First-principles data

We ran PET-MAD-S 1.6 (machine-learned potential) on BiO8SbV2 (No. 82) (remark: doubtful: the cell and its end members may not have kept one structure) and found that its energy relative to the composition-weighted average of BiVO4 and SbVO4 in their I41/a forms is 2.599 meV per atom.